{"formula": "MoSSe", "sg": "Pnnm", "case": "2D form, 2-layer", "xc": "HSE06+D3", "cleavage energy [J/m²]": 0.36}
{"formula": "LaH2I", "sg": "P-3m1", "case": "sheet, 2 layers", "xc": "PBEsol+D3", "cleavage energy [J/m²]": 0.36}
{"formula": "GeSbTe3", "sg": "R-3", "case": "2D form, layer count 1", "xc": "rVV10", "cleavage energy [J/m²]": 0.39}
{"formula": "CdZn2Se3", "sg": "P2_1/m", "case": "2D form, 2-layer", "xc": "HSE06+D3", "cleavage energy [J/m²]": 0.29}